When RuOsSi2 in Fm-3m (temperature: 1600) is calculated with PET-MAD corrected by r²SCAN, by classical dynamics at 300 K, the coefficient of linear thermal expansion (CLTE) at 300 K from MD simulations using a DFT-corrected machine-learning potential is 9.3 ppm/°C.
We ran DFT (r2SCAN) on BaYZr3Os2SnS in P4/nmm and found that its shear modulus μ is 48 GPa and its Young's modulus (Y) is 121 GPa.
When AcMgSi in P4/nmm is calculated with DFT (r2SCAN), the volume is 26.5 Å³ per atom.
When LiTl2In3F12 in P21/c is calculated with derived from HSE06, and from the study of self-trapping (r²SCAN+rVV10, with the carrier's self-interaction removed), with any spin-orbit correction, the calculated separation of the self-trapped hole level from the CBM (any SOC correction included in the gap) is 2.01 eV.
When the (110) surface of Ti8C2N5 in Immm is calculated with DFT (r2SCAN), the surface energy per unit area is 1.74 J m-2.
When PdHf7O16 in C2/c is calculated with hybrid DFT (HSE06), the calculated band gap with SOC is 3.39 eV.
When CeZr3C2N2 in P21/m is calculated with DFT (r2SCAN), the shear modulus μ is 144 GPa and the Young's modulus (Y) is 351 GPa.
When NaZr8In4Al2N4 in Pmm2 is calculated with DFT (PBEsol), the magnetic moment per atom is 0.00 μB per atom.
We ran DFT (r2SCAN) on La4Ga6O15 in Ima2 and found that its B0 is 130 GPa.
When CdGa4Sb4Se in R3m is calculated with hybrid DFT (HSE06), the calculated min. direct gap is 0.80 eV and the calculated band gap with SOC is 0.56 eV.
We ran DFT (r2SCAN) on CaAl in Pnma and found that its average energy of a set of vacancies is 1.61 eV.
We ran r²SCAN+rVV10 on HgCdTeSe in I212121 and found that its density is 6.83 g/cm^3, its energy above the lowest-energy combination of other phases is 46 meV atom⁻¹ and its atomisation energy per atom is 2.20 eV per atom.
When MoCr3C2N2 in Fmm2 is calculated with DFT (r2SCAN), the B0 is 309 GPa.
When La8LuSc7SbAsSe12S8Br2 in P1 is calculated with G0W0 with spin-orbit coupling, the calculated band gap is 2.24 eV.
We ran DD-r²SCANH on NaNd3SiS7 in P63 (remark: 4f levels left out) and found that its calculated band gap is 3.24 eV.
When Li4Ca3Si2N6 in C2/c is calculated with r²SCAN+rVV10, the enthalpy of formation is -1.19 eV per atom.
When LaAlB4 in Pbam is calculated with DFT (r2SCAN), the density is 5.10 g/cm^3, the energy above the lowest-energy combination of other phases is 204 meV atom⁻¹, the atomisation energy per atom is 5.77 eV per atom and the total density of states (TDOS) at EF is 0.14 per eV per atom.
We ran DFT (r2SCAN) on HfFeCo2 in P4/mmm and found that its density is 10.65 g/cm^3, its energy above the lowest-energy combination of other phases is 84 meV atom⁻¹, its atomisation energy per atom is 5.35 eV per atom and its total density of states (TDOS) at EF is 0.30 per eV per atom.
When InGaTe2 in R3m is calculated with hybrid DFT (HSE06), the calculated band gap is 0.87 eV.
We ran DFT (r2SCAN) on Y3GeN2 in P63/mmc and found that its elongation ratio of the Wulff shape is 1.58, its equilibrium crystal shape (ECS) flatness is 1, its fraction of the Wulff shape covered by the predominant {hkl} family is 53 %, its area-averaged γ of the equilibrium crystal shape (ECS) is 1.32 J m-2, its energy of formation for a particle 5 nanometres in size is -1.335 eV per atom and its Wulff crystal sphericity is 0.91.
We ran r²SCAN+rVV10 on LaPdSb in P63/mmc and found that its density is 8.07 g/cm^3, its energy above the lowest-energy combination of other phases is -95 meV atom⁻¹, its atomisation energy per atom is 5.09 eV per atom and its total density of states (TDOS) at EF is 0.18 per eV per atom.
When the (112) face of Nb2Co2AlSb in P-4m2 (without spin polarization) is calculated with DFT (r2SCAN), the workfunction is 4.22 eV.
When neutral V_Se in Y4As2Se3 in C2/m (Se-rich growth conditions) is calculated with DFT (r2SCAN), the defect formation energy is 3.60 eV.
We ran DFT (r2SCAN) on the (0001) face of MoN2 (molybdenum dinitride) in P-6m2 and found that its surface energy per unit area is 2.05 J m-2.